DFT results

Mg2AsN3 [Cmc21], N on As's site | DFT-HSE06 | transition level above valence band (+4/+3): 0.03 eV | transition level below conduction band (+4/+3): 4.07 eV | transition level above valence band (+1/0): 1.27 eV | transition level below conduction band (+1/0): 2.84 eV | transition level above valence band (0/-1): 3.04 eV | transition level below conduction band (0/-1): 1.06 eV